DFT results

We ran GGA-PBEsol on hexagonal Zr-Nb-Al compound Zr2Nb3Al (space group P63/mmc, No. 194) and found that its mass per unit volume is 7.09 g/cc and its D(EF) is 1.43 per eV per atom.

As measured, GaS (P63/mmc) has a refractive index of 2.715 (at 633 nm). We ran an independent-particle absorption spectrum (r2SCAN+rVV10, shifted to HSE06's gap) on β-GaS (space group P63/mmc, No. 194) and found that its birefringence Δn at 589 nm is 0.021, its refractive index n (λ = 589 nm) is 2.63 and its computed offset of the absorption edge above Eg is 0.51 eV.

We ran r²SCAN on hexagonal La-Rh-Cd compound LaRhCd (space group P-62m, No. 189) and found that its formation enthalpy is -0.63 eV per atom.

When orthorhombic KHCl2 (space group Pnnm, No. 58) is calculated with r²SCAN, the formation enthalpy is -1.42 eV per atom.

When BeCO3 (space group Cc) is calculated with r2SCAN+rVV10, the mass per unit volume is 2.19 g/cc and the cohesive energy is 6.04 eV per atom.

We ran r²SCAN on orthorhombic RbBi2F7 (rubidium bismuth fluoride) (space group Pmmn, No. 59) and found that its formation enthalpy is -2.69 eV per atom.

When hexagonal Ba-Hg compound BaHg2 (space group P6/mmm, No. 191) is calculated with r²SCAN, the mass per unit volume is 9.24 g/cc, the ΔE vs. competing phases is -47 meV/atom, the cohesive energy is 1.57 eV per atom and the D(EF) is 0.83 per eV per atom.

We ran r2SCAN+rVV10 on orthorhombic BiSeCl (space group Pnma, No. 62) and found that its static dielectric constant κ is 23.4.

When NiAs-type TiS is calculated with GGA-PBEsol, the resistivity of a square wire of width 8 nm at room temperature is 48.9 μΩ cm.

We ran r2SCAN+rVV10 on triclinic Tl3MoO4(HSeO3)·2H2O (space group P1, No. 1) and found that its mass per unit volume is 5.37 g/cc, its ΔE vs. competing phases is 37 meV/atom and its cohesive energy is 4.01 eV per atom.

When LiAlB2 (space group R-3m) is calculated with r²SCAN, the computed energy gap is 0.00 eV.

When cubic Os-V-Ga compound Os2VGa (space group Fm-3m, No. 225) is calculated with r²SCAN, the formation enthalpy is -0.32 eV per atom.